Calculated properties

formula, space group, system, theory, remark, result
the reaction N2H4* → 2 NH2* on Ru(10-15) precovered with 8.9 O per nm², -, 1.35 nm² cell, harmonic transition-state theory on rev-vdW-DF2, "this method missed its lab check on clean surfaces' barriers; the layer rearranges into a higher form than its reference, and a lower one may exist; the search may have missed a lower arrangement of the layer", "log10 of the forward rate constant in s⁻¹ (200 °C) 4.8; log10 of the forward rate constant in s⁻¹ (300 °C) 6.4; log10 of the forward rate constant in s⁻¹ (400 °C) 7.5; log10 of the backward rate constant in s⁻¹ (300 °C, per site at unit coverages) -5.7"
BN, No. 216, "Ni_B, N↑ − N↓ equivalent to 2 μB at q = +1 and 3 μB at q = 0", HISS, "such barriers missed their lab check, and real ones can be far lower", classical capture barrier from the configuration-coordinate curves (hole capture at charge 0) 0.01 eV; Marcus capture barrier (hole capture at charge 0) 0.01 eV
Ga vacancy near the pseudomorphic Al₀.₂₅Ga₀.₇₅N/GaN(0001) interface, -, "4.2 Å into GaN from interface 2, N-polarity (000-1) face of GaN touching Al₀.₂₅Ga₀.₇₅N, 4 bonds to N", HSE, one site in one model; this method missed its lab check, isotropic N-14 hyperfine coupling of the atom with the most spin (charge state 0) 12.4 MHz
amorphous Al₂O₃ capacitor with TiN(001) electrodes and 5.2 excess O atoms per nm², -, O atom (bonded to 1 Ti at 1.85 Å and 2 Al at 1.98 to 2.00 Å; bonded to the added Ti; 3.9 Å into the amorphous Al2O3 from the electrode's outer plane) at Ti on Al's site (2.2 Å into the amorphous Al2O3 from the electrode's outer plane) in a stack, PBEsol ΔSCF on r²SCAN geometries, "atoms' shifts narrowly missed their lab check; one small model of the interface; the stack has a lower, rebuilt form; the shift's zero is unsure by a few tenths of an eV", core-level O 1s binding-energy shift (relative to the mean line 3 to 5.5 Å from the metal in the amorphous Al2O3 without the defect) -0.51 eV; initial-state part of the O 1s shift (relative to the mean line 3 to 5.5 Å from the metal in the amorphous Al2O3 without the defect) 0.64 eV; final-state (screening) part of the O 1s shift (relative to the mean line 3 to 5.5 Å from the metal in the amorphous Al2O3 without the defect) -1.15 eV
wurtzite GaN, -, "B_Ga–Liᵢ center, net charge +1 e", r²SCAN, such values missed their lab check, initial-state N 1s binding-energy shift from the perfect crystal (one atom 1.5 Å from the defect's centre) 0.67 eV; initial-state N 1s binding-energy shift from the perfect crystal (mean over 2 atoms 1.7 Å from the defect's centre) 0.76 eV; initial-state N 1s binding-energy shift from the perfect crystal (one atom 2.6 Å from the defect's centre) 0.64 eV; initial-state N 1s binding-energy shift from the perfect crystal (mean over 2 atoms 2.8 Å from the defect's centre) 0.57 eV; initial-state N 1s binding-energy shift from the perfect crystal (one atom 3.1 Å from the defect's centre) 0.48 eV
W, Pm-3n, "A15 structure, in tension along [100], other stresses relaxed", r²SCAN, past the first instability in r2SCAN, true tensile stress (at 15% tensile strain) 42.7 GPa; true tensile stress (at 17.5% tensile strain) 45.0 GPa; true tensile stress (at 20% tensile strain) 46.6 GPa; true tensile stress (at 22.5% tensile strain) 47.7 GPa; true tensile stress (at 25% tensile strain) 48.4 GPa; true tensile stress (at 27.5% tensile strain) 48.8 GPa
a-InGaZnO (In:Ga:Zn = 3:1:1), -, O atom (of those within 4 Å) whose 1s level changes most at an O vacancy holding one H (charge +1), r²SCAN ΔSCF, not checked against measurements; a learned potential made the glass; some sites include a lasting rearrangement of the glass, scatter (1σ) of the core-level O 1s binding-energy shift (over 24 sites) 0.45 eV
product complex of the gas-phase ligand exchange Rh(hfac)(CO)2 + SiH2Cl2 → RhCl(CO)2 + SiH2ClOC(CF3)(CHC(CF3)(O)), -, singlet; hfac: hexafluoroacetylacetonate, ωB97X-D3(BJ), -, entropy at 298 K and 1 bar relative to the separated reactants -175.4 J/(mol K); Rh-Cl distance (additional bond between the two reactants) 2.39 Å; Rh-Cl Mayer bond order (additional bond between the two reactants) 0.48; total Hirshfeld charge on the first reactant's atoms 0.20 e